Formula	Space group	System	Method	Remark	Result
ordered Sn0.5Ge0.5	P-1, #2	Al_{Sn} center (site 2 of 3), 1 in 12	rev-vdW-DF2	-	density of states within about 0.4 eV of the Fermi energy 0.190 states/eV per atom
Sc2S	P63mc	neutral N interstitial, 24-atom cell	HISS	-	density of states within about 0.4 eV of the Fermi energy 0.566 states/eV per atom
InAu2	Cmc21, #36	Cd_{In} center, 1 in 12	r²SCAN+SOC	-	density of states within about 0.4 eV of the Fermi energy 0.290 states/eV per atom
Os3UB2	P6/mmm, #191	Ir_{Os} center, 5.56% Ir	DFT-r2SCAN	-	density of states within about 0.4 eV of the Fermi energy 0.589 states/eV per atom; spin polarization near the Fermi level 30.14 %; cell spin magnetic moment 6.968 Bohr magnetons; maximum spin magnetic moment on a single atom 1.666 Bohr magnetons
Mn4Sr2Si3Ge	Amm2, #38	-	SevenNet-l3i5 (machine-learned potential)	doubtful: it relaxed to a cell whose proportions differ from the given one's by over 8%	transverse acoustic velocity vT in polycrystalline form 2.931 km s⁻¹; elastic Debye temperature θD 366.4 K
AlGaS3	Pnma, #62	-	PET-OMat-S (machine-learned potential)	-	volume 21 Å³ per atom
Au7Ni	Fm-3m, #225	neutral Au_{i} center, 32-atom cell, Ni-rich	rMS-RPBEl	doubtful: it includes the strain energy of another functional's geometry	formation enthalpy 1.9 eV
VSn2	P6422	(0001) surface, 7.3 Å film	DFT-r2SCAN	doubtful	surface energy 0.6 J m⁻²
RhV3Ta2	P63/mmc, #194	-	BEEF-vdW	-	density of states within about 0.4 eV of the Fermi energy 0.999 states/eV per atom
VZrTe4	P2/m, #10	two-dimensional (2D) nanosheet, 1 layer	r²SCAN+rVV10	-	maximum spin magnetic moment on a single atom 1.813 Bohr magnetons
SnZn3Pt4Ca2	P-4m2, #115	Al_{Zn} center (5-fold site), 1 in 12	DFT-PBEsol	-	substitutional energy -1.2 eV
MoPt2-type Pt2W(010) surface	-	5.9 Å film	DFT (LDA)	-	electron work function 5.4 eV
RhInF6	R-3, #148	Mn_{Rh} center, 1 in 4	AM05	-	maximum spin magnetic moment on a single atom 3.639 Bohr magnetons
IrNb2Ta2	Fmmm, #69	-	DFT-r2SCAN	-	density of states within about 0.4 eV of the Fermi energy 0.637 states/eV per atom
AlPd3Pt4	C2/m, #12	-	r²SCAN+SOC	-	density of states within about 0.4 eV of the Fermi energy 0.900 states/eV per atom
CoRuMgGe(110) surface	F-43m, #216	14.6 Å film	DFT-HSE06	-	calculated energy band gap 0.0 eV